Simulation summary

## a-SiO2 (4.1 OH/nm²), intact adsorbed HNMe2, coverage 0.69 per nm²
r2SCAN on r2SCAN+rVV10 geometries results
remark: one small patch, and a learned potential made the glass; the surface is metastable, as it has a lower form; at best metastable, as a reacted form is lower
shift of the vacuum level by the adsorbate (relative to the adsorbate-free surface): -0.40 eV

## surface-hydroxylated (0001) α-Al2O3 (areal density of bridging OH = 15.3 nm⁻²), adsorbed product of the step O-H* + O-AlMe(OiPr)* → (O)2Al(OiPr)* + CH4 (earlier: AlMe2(OiPr) monomer binds at O-H and loses Me as CH4), coverage 0.73 per nm²
r2SCAN on r2SCAN+rVV10 geometries results
remark: the product may have lower forms
shift of the vacuum level by the adsorbate (relative to the adsorbate-free surface): 0.40 eV

## a-HfO2 (6.7 OH/nm²), reacted Sn(NMe2)4 (turned into C8H25N4Sn (with H from the slab, on Hf and O)), coverage 0.84 per nm²
r2SCAN on r2SCAN+rVV10 geometries results
remark: one small patch, and a learned potential made the glass; other products may be lower
shift of the vacuum level by the adsorbate (relative to the adsorbate-free surface): -0.47 eV

## clean (100) surface of silicon with p(2×2) ordering of buckled dimers, intact adsorbed InCl3, coverage 0.85 per nm²
r2SCAN on r2SCAN+rVV10 geometries results
remark: partly dissociated, with a bond stretched by over 18%; at best metastable, as a reacted form is lower
shift of the vacuum level by the adsorbate (relative to the adsorbate-free surface): 0.60 eV